Computed values

Within HSE06 with spin–orbit coupling, the Ga0.3125In0.6875As/In0.4375Al0.1875Ga0.375As0.875P0.125 heterojunction, (001) orientation, at the in-plane lattice constant of InP is found to have an electron barrier from the first layer into the second of 0.373 eV, a hole barrier from the first layer into the second of 0.162 eV, a theoretical first layer's gap of 0.477 eV and a theoretical second layer's gap of 1.01 eV.

Within DFT (r2SCAN), Hf4Pd [No. 139] is found to have a formation energy of -0.3 eV per atom.

AlGaN2(100) [wurtzite (11-20)]/Si(110), coincidence cell 2 was studied in r²SCAN+rVV10, where its work of separation equals 2.08 J/m², its shortest distance across equals 1.80 Å and its interface dipole equals -0.918 eV.

Within DFT (r2SCAN), CaLa2Bi2 [No. 127] is found to have a volume of 34 Å³ per atom.